Crystal, System, Functional, Remark, Result
vacuum-separated ZrO2 (110) slab containing 6 cation planes and constructed from the tetragonal structure (space group P42/nmc), "indexed with a = 3.6 Å, b = 3.6 Å, c = 5.2 Å, coverage of 1 HF per 26 Å² on each surface", LDA on r2SCAN+rVV10 geometries, not checked against measurements; the bare film is only metastable; it may have no barrier to the lower form; only metastable, ΔE_ads per HF vs. the bare slab (exothermic if negative) -2.649 eV
freestanding (100)-oriented antipolar Pbca Hf0.5Zr0.5O2 thin film with a thickness of 6 cation layers, "indexing cell: 10.0 × 5.2 × 5.1 Å, cation order: alternating Hf/Zr planes, H2O coverage: 4 per 27 Å² cell on each face", one-shot HSE06 on r2SCAN+rVV10 orbitals and geometries, the same calculation in r2SCAN+rVV10 missed its lab check; the bare film is only metastable, ΔE_ads per H2O vs. the bare slab (exothermic if negative) -1.026 eV
polar o-phase (Pca21) HfO2 (011) film with 6 layers of metal ions and vacuum on both sides, "3 adsorbed H2O per face in a 37 Å² cell, negative face given 1 H⁺ taken from the positive face, polar direction c", r2SCAN+rVV10, not checked against measurements; the bare film is only metastable, "total adsorption energy E_ads of H2O per cell, referenced to the clean film (negative = exothermic) -10.758 eV"